Simulation summary

Compound & Symmetry & Case & Functional & Nearest-neighbor distance averaged over all atoms [Å] & Vertical distance between the top and bottom atoms [Å] & Average spacing between neighboring layers [Å] \\
\hline
CuSnO2 & P4mm & two-dimensional (2D) nanosheet, 2-layer stack & PBE+D3(BJ) & 2.024 & 5.912 & 4.359 \\